Calculated properties

formula; system; theory; remark; result
*MoO(NH3)Cl3 → *MoOCl3 + *NH3 on β-Mo2N(001) (Mo/N-terminated); -; harmonic transition-state theory on r2SCAN+rVV10//rev-vdW-DF2; "the same calculation in rev-vdW-DF2 missed its lab check on barriers; the program warned about an electronic state; a lower minimum than the products' lies just after the saddle; only an estimate, as no saddle converged"; log10 of the reverse reaction rate per site in s⁻¹ at unit coverages and 300 °C 3.9
*RuH(PF3)4 → *RuH(PF3)3 + *PF3 on the Al-terminated (100) facet of RuAl; -; harmonic transition-state theory on rev-vdW-DF2; "this method missed its lab check on barriers; an adsorbate has partly split"; log10 of the reverse reaction rate per site in s⁻¹ at unit coverages and 300 °C -15.0
reaction Ni(iPr-amd)2* → Ni(CH3CH(CH2)NC(CH3)NCH(CH3)CH3)(iPr-amd)* + H* on Al/Ni-terminated NiAl(110); iPr-amd: N,N'-diisopropylacetamidinate; harmonic transition-state theory on RPBE//rev-vdW-DF2; -; "log10 of the reverse reaction rate per site in s⁻¹ at unit coverages and 300 °C 1.2; log10 of the reaction probability per gas-surface collision at 300 °C -27.5"
the reaction Ta(CO)2* → Ta(CO)* + CO* on Si-terminated TaSi2(10-12); -; harmonic transition-state theory on rev-vdW-DF2; "this method missed its lab check on barriers; the surface itself rearranges; the barrier may be too low, as DFT didn't follow the whole path"; log10 of the reverse reaction rate per site in s⁻¹ at unit coverages and 300 °C 7.2
scission of surface-bound CCC into surface-bound C2 and a carbon adatom on the Si termination of NbSi2(10-12); -; harmonic transition-state theory on RPBE//rev-vdW-DF2; "the saddle has no imaginary mode on a rigid slab; the barrier may be too low, as DFT didn't follow the whole path"; log10 of the reverse reaction rate per site in s⁻¹ at unit coverages and 300 °C 2.1
the reaction NH3* + O* → NH2* + OH* on Al/Co-terminated CoAl(110); -; harmonic transition-state theory on optB88-vdW//rev-vdW-DF2; the same calculation in rev-vdW-DF2 missed its lab check on barriers; log10 of the reverse reaction rate per site in s⁻¹ at unit coverages and 300 °C 7.8
reaction CpH* → (Cp)* + H* on Al-terminated γ-TiAl(110); -; harmonic transition-state theory on RPBE//rev-vdW-DF2; -; "log10 of the reverse reaction rate per site in s⁻¹ at unit coverages and 300 °C 2.6; log10 of the reaction probability per gas-surface collision at 300 °C -10.4"
AlCl3 + CuI → AlCl3I + Cu reaction with all species adsorbed on Al-terminated θ-CuAl2(001); -; harmonic transition-state theory on r2SCAN+rVV10//rev-vdW-DF2; "the same calculation in rev-vdW-DF2 missed its lab check on barriers; the surface itself rearranges"; log10 of the reverse reaction rate per site in s⁻¹ at unit coverages and 300 °C 8.6
Mo(PF2)2(PF3)2* fragmentation step giving Mo(PF2)2(PF3)* + PF3* on an Mo(110) slab; -; harmonic transition-state theory on RPBE//rev-vdW-DF2; "a ligand is bound by another atom than usual; only an estimate, as no saddle converged"; log10 of the reverse reaction rate per site in s⁻¹ at unit coverages and 300 °C 3.8
reaction TiCpCl3* → Ti(cyclo[CCHCHCHCH])Cl3* + H* on Si-terminated C49-TiSi2(021) (axes a < c < b); -; harmonic transition-state theory on RPBE//rev-vdW-DF2; further bonds break past the saddle; "log10 of the reverse reaction rate per site in s⁻¹ at unit coverages and 300 °C -2.2; log10 of the reaction probability per gas-surface collision at 300 °C -21.6"
decomposition of adsorbed IrF to Ir and F adatoms on Ir(211) precovered with 11.0 × 10¹⁴ O atoms/cm²; A = 1.09 nm²; harmonic transition-state theory on optB88-vdW//rev-vdW-DF2; "the same calculation in rev-vdW-DF2 missed its lab check on clean surfaces' barriers; the layer rearranges into a higher form than its reference, and a lower one may exist; an adsorbed state may be short-lived; the barrier may be too high, as the path starts above the reactants' lowest state; the search may have missed a lower arrangement of the layer"; log10 of the reverse reaction rate per site in s⁻¹ at unit coverages and 300 °C 10.4
the reaction Al(CH3)2Cl* → Al(CH3)Cl* + CH3* on Ni(111); -; harmonic transition-state theory on rev-vdW-DF2; "this method missed its lab check on barriers; it probably has a faster way to split"; "log10 of the reverse reaction rate per site in s⁻¹ at unit coverages and 300 °C 8.5; log10 of the reaction probability per gas-surface collision at 300 °C 0.0"
NiCl2* + Si* → NiCl* + SiCl* over the Ni-terminated δ-Ni2Si (100) surface (cell axes b < a < c); -; harmonic transition-state theory on r2SCAN+rVV10//rev-vdW-DF2; "the same calculation in rev-vdW-DF2 missed its lab check on barriers; the saddle is only one stage's, and another may be higher; DFT didn't follow the whole path"; log10 of the reverse reaction rate per site in s⁻¹ at unit coverages and 300 °C 10.4
dissociation of adsorbed RuH2(PF3) into adsorbed RuH(PF3) and H on Ru(0001); -; harmonic transition-state theory on r2SCAN+rVV10//rev-vdW-DF2; "the same calculation in rev-vdW-DF2 missed its lab check on barriers; a bond is so stretched that an adsorbate may be little more than its pieces; a ligand is bound by another atom than usual; the barrier may be too low, as DFT didn't follow the whole path"; log10 of the reverse reaction rate per site in s⁻¹ at unit coverages and 300 °C 6.9
elementary step SiF3I* + * → SiF2I* + F* on NiSi2(111) with Si termination; -; harmonic transition-state theory on RPBE//rev-vdW-DF2; "the path may rise further; only an estimate, as no saddle converged"; "log10 of the reverse reaction rate per site in s⁻¹ at unit coverages and 300 °C 0.5; log10 of the reaction probability per gas-surface collision at 300 °C -12.7"
the reaction Al(CH3CH(CH2)CH3)2(CH2CHCH2)* → Al(CH3CH(CH2)CH3)(CH2CHCH2)* + CH3CH(CH2)CH3* on Al/Rh-terminated RhAl(110); -; harmonic transition-state theory on r2SCAN+rVV10//rev-vdW-DF2; "the same calculation in rev-vdW-DF2 missed its lab check on barriers; no saddle was found on the path"; "log10 of the reverse reaction rate per site in s⁻¹ at unit coverages and 300 °C 10.5; log10 of the reaction probability per gas-surface collision at 300 °C 0.0"